Calculated properties

With DFT (r2SCAN), we obtain for a (010) slab of triclinic Mo2 Ta3 W2 (P-1) (11.9 Å thick) a density of states within about 0.2 eV of the Fermi level of 0.763 states/eV per atom.
With DFT (PBEsol), we obtain for a (100) slab of tetragonal Mg1 O6 Rh1 Sr2 (I4/m) (8.3 Å thick) (remark: not the ground state; doubtful) a density of states within about 0.2 eV of the Fermi level of 0.501 states/eV per atom, a spin polarisation near the Fermi level of -16.87 % and a largest spin moment on one atom of 0.990 μB.
Calculations on a (101) slab of tetragonal Cr1 Ti2 (I4/mmm) (5.8 Å thick) with DFT-LDA yield a density of states within about 0.2 eV of the Fermi level of 1.479 states/eV per atom.
Calculations on monoclinic O2 Ru1 (C2/m) with TM yield a density of states within about 0.2 eV of the Fermi level of 0.530 states/eV per atom.
Calculations on a (10-11) slab of 4H-Ag (6.6 Å thick) with DFT (PBEsol) yield a density of states within about 0.2 eV of the Fermi level of 0.331 states/eV per atom.
With hybrid DFT (HSE06), we obtain for a (311) slab of fluorite-type PtAl2 (10.7 Å thick) (remark: doubtful) a density of states within about 0.2 eV of the Fermi level of 0.418 states/eV per atom.
With MS-B86bl, we obtain for a (001) slab of tetragonal Ag3 Te2 (P-421m) (5.1 Å thick) a density of states within about 0.2 eV of the Fermi level of 1.028 states/eV per atom.
Calculations on a (11-20) slab of hexagonal Au1 Hf1 Zn4 (P6/mmm) (6.4 Å thick) with HISS yield a density of states within about 0.2 eV of the Fermi level of 0.332 states/eV per atom.
With DFT (PBEsol), we obtain for a (110) slab of orthorhombic Pd3 Sr2 (Cmce) (9.7 Å thick) a density of states within about 0.2 eV of the Fermi level of 0.443 states/eV per atom.
With hybrid DFT (HSE06), we obtain for a (001) slab of monoclinic In1 La3 Sn3 (C2/m) (14.7 Å thick) a density of states within about 0.2 eV of the Fermi level of 0.377 states/eV per atom.
With DFT (PBEsol), we obtain for a (10-10) slab of hexagonal Al1 Cu2 Hf1 (P63/mmc) (10.8 Å thick) a density of states within about 0.2 eV of the Fermi level of 0.520 states/eV per atom.
With hybrid DFT (HSE06), we obtain for a (100) slab of tetragonal Mg4 Zr5 (I4/mmm) (4.7 Å thick) a density of states within about 0.2 eV of the Fermi level of 0.689 states/eV per atom.